1. F impurity diffusion in bulk bcc-Mo: PBEsol (remark: the same calculation in r2SCAN missed its lab check) migration barrier of the interstitial F 0.24 eV